Computed values

According to vdW-DF-cx, 1T-PtS2 has a K_0 of 56 GPa.

According to EAM (force field), intermetallic TiTa2Mo in Immm has a K_0 of 178 GPa.

At the DFT (r2SCAN) level, the cesium sodium zinc fluoride Cs2NaZnF6 in Fm-3m shows a K_0 of 43 GPa.

According to PET-OMat-S (machine-learned potential), Fe14CoPb in Cmmm has a K_0 of 132 GPa.